{"formula": "bare (110)-oriented molybdenum surface", "case": "ordered monolayer of the phosphonic acid C4H11O3P (R-PO(OH)2 → RPO3* + H2, R = butyl), 4.77 molecules/nm², 1 per cell", "xc": "r²SCAN+rVV10 on rev-vdW-DF2 geometries", "remark": "not checked against measurements", "grafting energy per molecule from the vapour onto the ungrafted surface (favourable when negative) [eV]": -3.61, "work function of the unfunctionalized surface [eV]": 4.76}
{"formula": "H-terminated Ge(100)-(2×1) (one H per dimer atom)", "case": "ordered monolayer of the alkyne C8H6 (Ge-H* + R-C≡CH → Ge-CH=CHR*, R = phenyl), 3.13 molecules/nm², 2 per cell", "xc": "BEEF-vdW on rev-vdW-DF2 geometries", "remark": "not checked against measurements", "grafting energy per molecule from the vapour onto the ungrafted surface (favourable when negative) [eV]": -2.01}
{"formula": "bare Ru(0001)", "case": "ordered monolayer of the thiol C6H6S (R-SH → RS* + ½ H2, R = phenyl), 3.97 molecules per nm², 2 per cell", "xc": "BEEF-vdW on rev-vdW-DF2 geometries", "remark": "not checked against measurements", "grafting energy per molecule from the vapour onto the ungrafted surface (favourable when negative) [eV]": -2.01, "work function of the unfunctionalized surface [eV]": 5.24}
{"formula": "pristine (0001) face of the α polymorph of Al2O3", "case": "ordered monolayer of the sulfonic acid C6H6O3S (R-SO3H → RSO3* + H*, R = phenyl, H* on a surface anion), 2.56 molecules/nm², 1 per cell", "xc": "r²SCAN+rVV10 on rev-vdW-DF2 geometries", "remark": "not checked against measurements", "grafting energy per molecule from the vapour onto the ungrafted surface (favourable when negative) [eV]": -3.44}
{"formula": "clean (-111) surface of monoclinic HfO2", "case": "ordered monolayer of the thiol C7H8S (R-SH → RS* + H*, R = benzyl, H* on a surface anion), 2.29 molecules/nm², 1 per cell", "xc": "rev-vdW-DF2", "remark": "not checked against measurements", "grafting energy per molecule from the vapour onto the ungrafted surface (favourable when negative) [eV]": -1.98, "area-normalized reaction energy with respect to the uncoated substrate and the vapor (negative values favorable) [eV/nm²]": -4.5}
{"formula": "bare (110)-oriented tungsten surface", "case": "ordered monolayer of the alkyne C20H38 (R-C≡CH → RCC* + ½ H2, R = octadecyl), 4.04 molecules/nm², 2 per cell", "xc": "optB88-vdW on rev-vdW-DF2 geometries", "remark": "not checked against measurements", "grafting energy per molecule from the vapour onto the ungrafted surface (favourable when negative) [eV]": -5.45}
{"formula": "bare (0001)-oriented cobalt surface", "case": "ordered monolayer of the carboxylic acid C7H6O2 (R-COOH → RCOO* + ½ H2, R = phenyl), 4.76 molecules/nm², 2 per cell", "xc": "BEEF-vdW on rev-vdW-DF2 geometries", "remark": "not checked against measurements", "grafting energy per molecule from the vapour onto the ungrafted surface (favourable when negative) [eV]": -1.06, "work function of the unfunctionalized surface [eV]": 5.14}
{"formula": "bare (111)-oriented copper surface", "case": "ordered monolayer of the carboxylic acid C7H5F9O2 (R-COOH → RCOO* + ½ H2, R = 1H,1H,2H,2H-perfluorohexyl), 3.04 molecules/nm², 1 per cell", "xc": "rev-vdW-DF2", "remark": "not checked against measurements", "grafting energy per molecule from the vapour onto the ungrafted surface (favourable when negative) [eV]": -1.00, "area-normalized reaction energy with respect to the uncoated substrate and the vapor (negative values favorable) [eV/nm²]": -3.0, "work function of the unfunctionalized surface [eV]": 5.06}